Computed values

AlN(0001) (3 NH2 + 1 NH3 on every four surface Al atoms) with the surface product of N-H* + MoCl5 → N-MoCl4* + HCl, reaction MoCl4* + H2 → MoHCl3* + HCl, surface cell area 1.00 nm² by r2SCAN+rVV10 (remark: the polar slab has an unscreened field; the precursor's own reaction is doubtful) -> dTS(Mo–H) of the bond formed in the reaction 2.13 Å, transition-state distance of the cleaved H-H bond 0.79 Å, dTS(Mo–Cl) of the bond cleaved in the reaction 3.66 Å, lower bound on the saddle-point imaginary frequency 246 cm⁻¹, zero-point energy correction to the transition-state energy relative to the separated reactants 0.10 eV